{"compound": "cubic MgBe13", "space_group": "Fm-3c", "method": "r2SCAN", "average volume per atom [Å^3/atom]": 9.2}